DFT results

Within r2SCAN, an In atom (bonded to 5 O; 3.75 Å from the defect) at an O vacancy (charge 0; the missing O was bonded to 1 Ga and 3 Zn; nearest metals Ga at 1.6 Å, Zn at 1.7 Å, Zn at 2.5 Å, Zn at 2.6 Å and Zn at 3.7 Å) in low-density amorphous InGaZnO₄ (5.24 g/cm³) (remark: such values missed their lab check, which had only other elements; a learned potential made the glass) is found to have a nuclear quadrupole interaction constant C_Q(¹¹⁵In) of 188 MHz and a η_Q of 0.41. Within LAK on r²SCAN geometries, an In atom (bonded to 5 O at 2.06 to 2.17 Å) in amorphous In-Ga-Zn-O (In:Ga:Zn = 3:1:2) (sample 6, generated by quenching, no defect introduced) (remark: such values missed their lab check, which had only other elements; a learned potential made the glass) is found to have a nuclear quadrupole interaction constant C_Q(¹¹⁵In) of 113 MHz.